Calculated properties

Task: estimate the r²SCAN result for CaVO3F in Pcca.
Answer: formation energy -3.1 eV/atom

Task: estimate the r²SCAN result for CaSc2Ni in P21/m.
Answer: volume 25 Å³/atom

Q: What does r2SCAN+U give for Cr2GeO6 in P4_2/mnm?
A: The density is 5.33 g/cm³, the energy above competing phases is 31 meV/atom and the states at Fermi level is 0.13 per eV per atom.

Task: estimate the r²SCAN result for HfRh4In3 in I4/mmm.
Answer: density 11.72 g/cm³, energy above competing phases -3 meV/atom, cohesive energy 5.12 eV/atom and states at Fermi level 0.38 per eV per atom

Task: estimate the r2SCAN+rVV10 result for PtSi2As4 in P-1.
Answer: density 6.05 g/cm³, energy above competing phases 97 meV/atom and cohesive energy 4.22 eV/atom

Q: What does r²SCAN give for Ca2Bi2(PO4)3Cl in Cm?
A: The density is 4.45 g/cm³, the energy above competing phases is 38 meV/atom and the cohesive energy is 5.17 eV/atom.

Q: What does r²SCAN give for MoIrAl3 in R-3m?
A: The density is 7.94 g/cm³, the energy above competing phases is 76 meV/atom, the cohesive energy is 5.29 eV/atom and the states at Fermi level is 0.25 per eV per atom.

Q: What does r2SCAN+rVV10 give for In2HfGeTe6 in P3?
A: The formation energy is -0.5 eV/atom.

Task: estimate the PET-MAD, harmonic, on a structure that the potential relaxed and DFT didn't result for AlSnAsO4 in Pmc2_1.
Answer: lowest optical phonon at Γ (negative if imaginary) by a learned potential 64 cm⁻¹, highest phonon at Γ without the LO shift by a learned potential 767 cm⁻¹, lowest phonon among the waves that double the cell (negative if imaginary) by a learned potential 36 cm⁻¹, most imaginary phonon (negative, or 0 if there is none) by a learned potential 0 cm⁻¹, top of the phonon spectrum by a learned potential 781 cm⁻¹ and mean phonon frequency by a learned potential 366 cm⁻¹

Task: estimate the r²SCAN result for WCuSi2 in P2_1/m.
Answer: density 8.79 g/cm³, energy above competing phases 309 meV/atom, cohesive energy 5.22 eV/atom and states at Fermi level 0.45 per eV per atom

Task: estimate the r²SCAN result for the (210) surface of marcasite FeTe2 in Pnnm (no spin).
Answer: surface energy 1.0 J/m2

Task: estimate the r2SCAN+U+rVV10 result for Ti2SnO4 in Cmmm.
Answer: computed band gap 0.0 eV

Q: What does r²SCAN give for zirconium(IV) nitride in Pnma?
A: The density is 6.30 g/cm³, the energy above competing phases is -28 meV/atom and the cohesive energy is 6.98 eV/atom.
In the lab, Zr3N4 (cubic (c-Zr3N4), I-43d) shows a density of 7.15 g/cm³.

Q: What does r²SCAN give for ThAlSi2 in P-6m2?
A: The bulk modulus is 88 GPa.

Q: What does r2SCAN+U give for Mg4CoFe10O20 in C2/c?
A: The formation energy is -2.0 eV/atom.

Q: What does r²SCAN give for Fe6H in P4/mmm?
A: The volume is 10 Å³/atom.